Calculated properties

α-quartz SiO2 (space group P3221), Mg on Si's site next to interstitial Na, in its lowest form at each charge by HSE06 (remark: depends on the cell's size; not checked against measurements) → pressure coefficient of the transition level's height above the valence band (0/-1) -16 meV/GPa, pressure coefficient of the transition level's depth below the conduction band (0/-1) 121 meV/GPa
rhombohedral LaAlO3, Si incorporated on the Al sublattice next to a La-site vacancy, most stable geometry for each charge state by HSE06 (remark: rough, as the host's stress is far from linear; its two charges lie on unlike sites or axes; not checked against measurements) → pressure coefficient of the transition level's height above the valence band (-1/-2) -3 meV/GPa, pressure coefficient of the transition level's depth below the conduction band (-1/-2) -6 meV/GPa